crystal  symmetry  case  functional  remark  result
indium zinc oxide (amorphous, 1 In per 3 Zn)  -  Zn atom (bonded to 4 O at 1.92 to 2.11 Å), undefected host, quenched structure no. 5  r2SCAN with semicore states  such values missed their lab check; a learned potential made the glass  nuclear quadrupole coupling constant C_Q of ⁶⁷Zn 24.6 MHz
monoclinic ZrO2  P21/c  C on O's site next to Si on Zr's site, charge +1, spin 1/2, on the O site with 4 Zr at a mean 2.21 Å, about C1 symmetry, nucleus: O with 3 Zr at 2.06 to 2.18 Å, 2.86 Å from the atom with the most spin  DFT-HSE06  this charge is never the stable one  p-orbital spin population in the atom's PAW sphere 0.006 electrons
dissociation of adsorbed Al(CH3CH(CH2)CH3)2I into adsorbed Al(CH3CH(CH2)CH3)2 and adsorbed I on Al/Cu-terminated η2-CuAl(001), indexed with b < c < a  -  -  RPBE//rev-vdW-DF2  -  forward barrier E_a,fwd, referenced to the adsorbed reactant 0.26 eV; E_TS − E(gas-phase reactant) -0.13 eV
O dangling bond (backed by two Hf) with F in place of the O near the interface of amorphous HfO2 on monolayer MoS2  -  z = 1.2 Å into amorphous HfO2, with z = 0 at interface 1  HSE06+D3(BJ)  one site in one model; shallow levels aren't counted  stable charge state across the band gap of monolayer MoS2 0.00 e
clean Cu2O(111) surface  -  surface Cu atom (bonded to O; 3.0 Å below the adsorbate-free surface's top heavy atom; one of 3 alike) beside reacted GaEt3 (split into C4H10Ga (on O) and C2H5CuO (with CuO from the slab, with no bond to the surface)), surface coverage 0.81 nm⁻²  HSE06 ΔSCF on r2SCAN+rVV10 geometries  its lab check passed, but had no case like this; another termination may be more stable; the surface is metastable, as it has a lower form; includes a rearrangement of the slab; other products may be lower; less sure for a transition metal in a compound  Cu 2p3/2 CLS relative to the substrate component -0.03 eV
reaction SiH3CH3* → CH3* + SiH3* on Si-terminated IrSi(011) (axes b < a < c) precovered with 5.1 F per nm²  -  periodic surface cell of 1.57 square nanometres  rev-vdW-DF2  this method missed its lab check on clean surfaces' barriers; the barrier may be too high, as the path starts above the reactants' lowest state; the surface itself rearranges; the layer rearranges into a higher form than its reference, and a lower one may exist  reverse barrier height, E_b,rev, from products at infinite separation on the surface 3.74 eV; E_TS − E(gas-phase reactant) 2.30 eV
Re_3 on clean Si(100)-p(2×2) with buckled dimers  -  putative ground state, reactive adsorption included  r2SCAN+rVV10  an atom lies within the surface; the lowest form lies wholly beneath the top layer; it reacts with the surface, and a lower structure may well be missing  smallest Re-Re separation within the cluster 3.02 angstrom; d_min to surface Si 2.34 angstrom; μ_spin(cluster), Hirshfeld 0.3 μ_B; E_adh (vs. isolated cluster at its as-adsorbed geometry, positive if bound) 18.49 eV
reaction HfHCpCl* → HfHCl* + (Cp)* on Hf/N-terminated HfN(100)  -  -  harmonic transition-state theory on r2SCAN+rVV10//rev-vdW-DF2  the same calculation in rev-vdW-DF2 missed its lab check on barriers; close to its periodic image, so may depend on the cell's size; a much lower path may exist; DFT didn't follow the whole path  log10 of the forward rate constant in s⁻¹ at 200 °C -3.1; log10 of the forward rate constant in s⁻¹ at 300 °C -0.2; log10 of the forward rate constant in s⁻¹ at 400 °C 1.7; log10(k_rev/s⁻¹) at 300 °C, per site at unit coverages 6.2
gas-phase dissociative ionization e⁻ + Mn(iPr-amd)2 → Mn(iPr-amd)⁺ + iPr-amd + 2 e⁻  -  iPr-amd: N,N'-diisopropylacetamidinato  PBE0-D3(BJ)//ωB97X-D3(BJ)  not checked against measurements  thermochemical threshold at 0 K 9.78 eV
reaction MoCp2Cl2(g) + 6 H2(g) → Mo(s) + 5 C2H4(g) + 2 HCl(g)  -  -  CCSD(T) with measured sublimation enthalpies  -  enthalpy change of the reaction at 298 K 0.64 eV
Cr adatom on Ti(0001)  -  -  RPBE  the same calculation in r2SCAN+rVV10 missed its lab check on metal adatoms  E_ads (vs. isolated atom, negative = bound) -2.713 eV
reaction NiCp(NO)* → Ni(NO)* + (Cp)* on Ni/Si-terminated NiSi(111) precovered with 2.6 N(CH3)2 per nm²  -  periodic surface cell of 1.16 square nanometres  harmonic transition-state theory on optB88-vdW//rev-vdW-DF2  the same calculation in rev-vdW-DF2 missed its lab check on clean surfaces' barriers; the layer rearranges into a higher form than its reference, and a lower one may exist; an adsorbed state may be short-lived; the path may rise further; only an estimate, as no saddle converged; may be too fast, as any rise to the separated fragments isn't counted  log10 of the forward rate constant in s⁻¹ at 200 °C -3.8; log10 of the forward rate constant in s⁻¹ at 300 °C -1.0; log10 of the forward rate constant in s⁻¹ at 400 °C 1.0
a-InGaZnO (In:Ga:Zn = 2:1:3)  -  O atom (bonded to 2 In and 1 Ga; 2.83 Å from the defect) at an O vacancy holding one H (charge -1; as H on metal; the missing O was bonded to 2 In and 2 Zn; nearest metals In at 1.4 Å, In at 2.3 Å, Zn at 2.4 Å, Zn at 3.1 Å and Zn at 3.1 Å)  DFT-r2SCAN  not checked against measurements; a learned potential made the glass; it may ionize in a larger cell; metals trap two of the electrons, and in HSE06 such forms are almost never as stable as charge +1; without the cell's charged background, about 0.2 eV higher per unit of positive charge; with the core hole its sign may differ  initial-state O 1s binding energy relative to the average for oxygen in the defect-free film -0.24 eV; initial-state contribution to the O 1s binding energy shift, referenced to the same atom with no defect present -0.04 eV
(111) surface of germanium with every outermost atom terminated by a single hydrogen atom  -  etch step (*Ge)SiCl3 + HCl(g) → *GeH + SiCl4(g) (HCl breaking the last Si-Ge back bond), lateral cell size: 1.25 nm²  HSE06-D3(BJ)//r2SCAN+rVV10  its k-points omit Γ, so the gap may be too wide  calculated band gap of the thin slab before the reaction step, including surface states 1.82 eV; E_HOMO − E_vac of the slab before reaction -5.17 eV; energy of the lowest unoccupied state of the initial slab, referenced to vacuum -3.34 eV; calculated E_g of the thin slab at the TS, surface states included 1.55 eV; calculated HOMO–LUMO gap of the thin slab after the step (including surface states, any gaseous product removed) 1.82 eV; E_HOMO of the reacted slab (E_vac = 0, any gas product removed) -4.87 eV
diffusion of the interstitial F along the Σ5 (310)[001] symmetric tilt grain boundary in fluorite NiSi2  -  -  RPBE  not checked against measurements  migration barrier E_m, [001] direction 1.79 eV; migration barrier E_m, [1-30] direction 1.79 eV; minimum migration barrier over directions, relative to the bulk value 0.88 eV; migration barrier in the easiest direction minus the bulk's, plus the segregation energy -1.25 eV
indium zinc oxide (amorphous, 2 In per 1 Zn)  -  In atom (bonded to 6 O at 2.13 to 2.27 Å), undefected host, quenched structure no. 7  r2SCAN with semicore states  such values missed their lab check, which had only other elements; a learned potential made the glass  ¹¹⁵In quadrupolar coupling constant C_Q 166 MHz
alpha-Ga2O3  -  interstitial Ag atom  DD-RSH-CAM  a lower state may be missing; less sure for a partly filled d or f shell; an unsure finite-size correction; the carriers may be the host's own; a charge may not be stable; the host's gap may be too wide; the guest may have taken a host atom's site; this method missed its lab check  (5+/4+) level relative to the valence band maximum 0.33 eV; (5+/4+) level's depth below the conduction band minimum 5.56 eV
reaction Rh(hfac)(CO)2* → Rh(CF3C(O)CC(CF3)O)(CO)2* + H* on Rh(211) precovered with 10.1 H per nm²  -  1.78 nm² cell, hfac: hexafluoroacetylacetonate  RPBE//rev-vdW-DF2  the barrier may be far too high, as the path may not begin at the reactant's lowest pose  E_TS − E(gas-phase reactant) 1.25 eV
the second transition state in the aqueous oxidation of the Ge-Ge bond of GeH(OH)2-GeH3 (a cluster model of germanium) by H2SO5  -  3 further explicit waters, etchant at 1 mol/L, its parts already together, multistep oxidation; at this point: H transfer  ωB97M-V/SMD//B3LYP-D4  -  Ge-Ge Wiberg bond order (bond to the leaving group) 0.93; IAO charge on the central Ge atom 1.01 e; q_IAO(leaving Ge) 0.30 e
the transition state of the gas-phase silylation RhCl3 + SiHCl3 → Rh(SiCl3)Cl2 + HCl  -  singlet path  ωB97X-D3(BJ)  -  breaking Rh–Cl bond length 2.25 angstrom; Mayer bond order of the breaking Rh–Cl bond 0.87; breaking H–Si bond length 2.12 angstrom; Mayer bond order of the breaking H–Si bond 0.16; forming Rh–Si bond length 2.23 angstrom; MBO(Rh···Si) for the bond being formed 0.98
cubic ordered ZnSe0.25S0.75  P-43m  substitutional Gd on the Zn site, ordered alloy  r2SCAN with HSE06 band edges  a charge may not be stable; the carriers may be the host's own; a further charge may be stable; this method missed its lab check  maximum stable charge state, q_max 1 e
LiF(100)  -  ligand transfer F* + SiCl2(CH3)2 → Cl* + SiFCl(CH3)2, which hands Cl to a top Li atom (originally bonded to 5 F), in-plane supercell area: 1.18 nm2  HSE06-D3(BJ)//r2SCAN+rVV10  not checked against measurements  reactant adsorption energy before reaction (negative means binding) -0.62 eV; reaction energy to the adsorbed products, referenced to the separated reactants, excluding desorption 0.11 eV; energy of the separated products relative to the separated reactants, in the most stable surface configuration found -0.28 eV
1 ML pseudomorphic Cu/Pt(111)  -  -  r2SCAN+rVV10  the program warned about an electronic state; the added element's arrangement is assumed  first moment of the d-projected DOS of top-layer Cu, relative to the Fermi level -2.01 eV
sapphire (Al2O3)  -  complex formed by substitutional Y on the Al site and substitutional Y on the Al site, charge +2, spin 1, about C1 symmetry, nucleus: Y with 8 O at 2.07 to 2.99 Å, part of the defect, 4.27 Å from the atom with the most spin  r2SCAN on HSE06 geometries  -  spin-up minus spin-down electron count in the atom's Voronoi cell 0.017 electrons